First-principles data

According to DFT-r2SCAN, Al_In with added H near the a-HfO2/a-In2O3 interface (3.0 angstroms inside the In2O3 (amorphous) from interface 1) (remark: one site in one model; a metastable level in HSE06; the glass itself may hold the carrier; the same calculation in HSE06 missed its lab check) has a transition level above valence band of amorphous In2O3 (+3/+2) of 1.06 eV and a transition level above valence band of amorphous In2O3 (+2/+1) of 0.15 eV.